| compound | space group | case | functional | remark | result |
|---|---|---|---|---|---|
| Σ7 (321)[-111] symmetric tilt grain boundary in rock-salt ZrN | - | - | DFT-r2SCAN | - | radius of the largest interstitial hole, to the nearest nucleus 2.13 Å |
| gaseous GeBr2I | - | name: dibromoiodogermyl radical | ωB97M-V//ωB97X-D3(BJ) | - | change in the cation's energy on relaxing from the neutral's geometry -0.94 eV; change in the anion's energy on relaxing from the neutral's geometry -0.82 eV |
| quartz (SiO2) | #154 | N–F complex (N_{O}–F_{i}), global-minimum configuration found for each charge state | DFT-HSE06 | not checked against measurements | relaxation volume (charge -1, Fermi level at the valence band top) 29.5 Å³; relaxation volume (charge -1, Fermi level at the conduction band bottom) 12.7 Å³ |
| otherwise clean GaN(10-10) surface | - | reaction SiH3* + H* → SiH2* + H2(g) (elimination from an adsorbed fragment; the group's H leaves with the other site's H) at two bonded surface atoms (Ga-H and N-SiH3), A = 1.32 nm² per surface cell | r2SCAN+rVV10 | not checked against measurements | activation barrier 2.16 eV; reverse barrier (from the adsorbed products) 0.05 eV; overall barrier (largest rise from any state to a later one, desorption included) 2.38 eV |
| fluorinated silicate glass (SiOF) containing 7 at.% F (Si36F8O68 cell) | - | reaction Si-F + NH3 → Si-NH2 + HF of one molecule with one Si-F bond, at one 1.58 Å bond picked for a low transition state, with the attacked Si bonded to F at 1.58, O at 1.60, O at 1.61 and O at 1.62 Å, and the leaving F to Si at 1.58 Å, the 2nd of 2 such | r2SCAN+rVV10 | this method missed its lab check on reaction energies; the glass is a bond-switching model | free energy of reaction (each gas at 1 bar, with the by-product removed to the gas, 25 °C) 0.72 eV; free energy of reaction (each gas at 1 bar, with the by-product removed to the gas, 400 °C) 0.72 eV; free energy of reaction (each gas at 1 bar, with the by-product removed to the gas, 900 °C) 0.69 eV |
| an isolated pair of neutral Ar and Pt atoms | - | lowest electronic state found, relative to the separate atoms | scalar-relativistic Hartree-Fock | not checked against measurements | interaction energy (0.3 Å apart) 8121.3 eV; interaction energy (0.35 Å apart) 5457.1 eV; interaction energy (0.4 Å apart) 3777.5 eV; interaction energy (0.45 Å apart) 2668.8 eV; interaction energy (0.5 Å apart) 1931.2 eV; interaction energy (0.6 Å apart) 1082.5 eV |
| reaction Pt(MeCp)(CH3)3* → Pt(MeCp)(CH2)(CH3)2* + H* on Si-terminated PtSi(011) (axes b < a < c) | - | - | optB88-vdW//rev-vdW-DF2 | the same calculation in rev-vdW-DF2 missed its lab check | activation barrier from the adsorbed reactant 1.57 eV; energy of the transition state relative to the gas-phase reactant 0.45 eV |
| cubic BN | #216 | W on the B site (WB), defect charge +1, spin moment 2 μ_B, concentration 1·10²⁰ cm⁻³, RTA solution at T = 300 K, neglecting scattering by free electrons and holes | HSE06 (partly with r2SCAN force constants) + T-matrix and Boltzmann transport | the same calculation in r2SCAN missed its lab check on dopants that give free carriers; the defect's scattering is probably a little low; leaves out scattering by the defect's spin or reorientation; from a small supercell, whose images affect the defect strongly | phonon frequency (below which 50% of the heat is carried) 12 THz; phonon mean free path (below which 50% of the heat is carried) 89 nm |
| monoclinic YAl3N4 | #8 | Sb on the Al site (SbAl), atomically ordered alloy, substitution at the 2a Wyckoff site, 4 neighbouring N atoms, average site–N distance 1.96 Å, atoms exchanged with the pure elements | rev-vdW-DF2 with HSE06 band edges | not checked against measurements | formation energy with Fermi level in mid gap 4.54 eV; most stable charge with Fermi level in mid gap 0.00 e |
| amorphous In-Ga-Zn-O (In:Ga:Zn = 2:1:1) | - | O atom (bonded to 3 In and 1 Ga at 1.84 to 2.53 Å), defect-free quenched configuration #6 | HSE06 on r2SCAN geometries | such values missed their lab check; a learned potential made the glass | quadrupole coupling C_Q of ¹⁷O 3.66 MHz |
| gaseous BH(AsH3) | - | name: (arsine)hydridoboron | B2GP-PLYP-D3(BJ)//ωB97X-D3(BJ) | not checked against measurements | anion vertical detachment energy (the anion is rearranged) 0.70 eV |
| (2×1)-reconstructed Si(100) surface with each dimer atom capped by a single H | - | band of the antisymmetric C-H stretch of CH3 bonded to C (2 modes per cell) at the reacting site after the step Si-H* + Si(nPr)(OMe)3 → Si-Si(nPr)(OMe)2* + MeOH, in-plane cell area of 1.2 nm² | DFT-PBEsol | not checked against measurements; the product may have lower forms; rough, from few k-points | infrared intensity (per cell, summed over both in-plane directions) 51 km/mol |
| amorphous In-Ga oxide (In:Ga = 3:1) | - | H atom (neighbours Ga at 1.68 Å (which has 4 O), In at 1.88 Å (4 O); nearest O at 2.43 and 2.44 Å) at an O vacancy holding one H (charge 0; as H on metal; the missing O was bonded to 2 In and 1 Ga; nearest metals In at 2.0 Å, In at 2.1 Å, In at 3.4 Å, In at 3.5 Å and In at 3.7 Å) | DFT-r2SCAN | not checked against measurements; a learned potential made the glass; this form is never the stable one in HSE06 | isotropic ¹H hyperfine coupling 12.1 MHz; principal ¹H hyperfine value (smallest in size) 10.8 MHz; principal ¹H hyperfine value (middle in size) 11.0 MHz; principal ¹H hyperfine value (largest in size) 14.6 MHz |
| bilayer SnSe2 (antiparallel, midway between AbC AcB and AbC BaC) | - | 1 GPa out-of-plane compression, bottom-to-top site notation, anions capitalized | rev-vdW-DF2 | not checked against measurements; sensitive to the choice of valence shells | energy (enthalpy) relative to AbC AcB stacking 38.57 meV per unit cell; interlayer spacing between the facing atomic planes 2.873 Å |
| amorphous InGaZnO4 generated with a cooling rate of 3 K/ps | - | Zn atom (neighbours O at 1.91, 1.94, 1.95 and 2.12 Å; H at 1.82 Å; nearest metal In at 3.22 Å; 1.82 Å from the defect) at interstitial H (charge 0; as H on metal; nearest metals Zn at 1.8 Å, Ga at 2.7 Å, Zn at 2.8 Å, Ga at 3.1 Å and Ga at 3.2 Å) | LAK on r2SCAN geometries | a learned potential made the glass; this form is never the stable one in HSE06 | net s spin on the atom (in its PAW sphere) -0.014 electrons; net p spin on the atom (in its PAW sphere) 0.005 electrons; net d spin on the atom (in its PAW sphere) 0.078 electrons |
| Sc-doped wurtzite GaN with Sc on 41.7% of cation sites | - | (0001) growth plane, 0% biaxial strain, disorder represented by a single quasi-random Ga28Sc20N48 supercell | DFT-PBEsol | not checked against measurements | lattice constant a 3.331 Å; lattice constant c 5.180 Å |